First-principles data

crystal & symmetry & case & method & remark & mean B–N distance (defect B to 3 N neighbours) [angstrom] \\
\hline
wurtzite GaN & P63mc & B on Ga's site next to a vacancy of Ga, charge 0, C1 symmetry & HSE06 at r2SCAN's lattice & the ground state's spin is unsure & 1.632 \\